Computed values

GGA-PBEsol run on CrNbMo2C2 [P3m1], on the lattice of TaNbMo2C2 finished: resistivity times mean free path, ρλ (along c) = 15.64 10⁻¹⁶ Ω m²
PBE+D3 run on rhombohedral Ca2HgGa2O6 [No. 166] (remark: doubtful: it includes the strain energy of another functional's geometry) finished: formation energy = -1.64 eV per atom
r²SCAN run on B2 MgSc [Pm-3m], started as CsCl type (remark: doubtful: it includes the strain energy of another functional's geometry) finished: energy relative to the CuPt type structure = -74.02 meV/atom
AM05 run on cubic CsGeBr3 [No. 221] finished: bulk modulus = 24 GPa